First-principles data

Ag2SbGaTe4 [#5] by GGA-PBEsol -> mean atomic volume 32.9 Å³ per atom
TiPt2Al [P4/mmm], -1% biaxial strain in the (001) plane by HSE -> mean atomic volume 14.5 Å³ per atom
VZnHgGa [#139] by PET-OMat-S (machine-learned potential) -> G_VRH 37.26 GPa, Hill Young's modulus E_H 100.0 GPa, highest phonon frequency at q = 0 for the cell used in the calculation 212.7 cm-1, ΔE relative to the Pmmm configuration 8.270 meV atom⁻¹, Poisson's ratio from the Hill-averaged bulk and shear moduli 0.342, polycrystalline longitudinal sound velocity 3.977 km s⁻¹
BaPdSb [#194] by r2SCAN+SOC -> theoretical VBM–CBM gap 0.00 eV
V5Co6Si [Cmmm] by GGA-PBEsol -> mean atomic volume 11.5 Å³ per atom
CuLi2InF6 [#146] by HSE -> ΔH_f -2.49 eV/atom
Zr3NbAl2C2 [#156], on the lattice of Zr3NbIn2C2 by HSE12 -> theoretical VBM–CBM gap 0.00 eV
BaSeF6 [C2] by LDA -> theoretical VBM–CBM gap 4.35 eV
AlCu11 [#12] by PET-OMat-S (machine-learned potential) -> G_VRH 48.16 GPa, Hill Young's modulus E_H 129.5 GPa, Poisson's ratio from the Hill-averaged bulk and shear moduli 0.345, polycrystalline longitudinal sound velocity 4.925 km s⁻¹, aggregate shear-wave velocity V_S 2.398 km s⁻¹, Debye temperature from elastic constants 350.4 K
PdO2F [#20], +3% biaxial strain in the (010) plane by r²SCAN -> lattice constant a 5.807 angstrom, lattice constant b 6.374 angstrom, lattice constant c 5.217 angstrom, ρ 5.415 g/cm³, average nearest-neighbour interatomic distance 1.673 angstrom, minimum first-shell coordination distance d_min of O 1.310 angstrom
C8H6BrN3O2 [#2], +1.2% biaxial strain in the (001) plane by r2SCAN+D3(BJ) -> theoretical E_g (direct) 3.192 eV
Al3Ga3S6TeSe2 [#8] by GGA-PBEsol -> mean atomic volume 23.1 Å³ per atom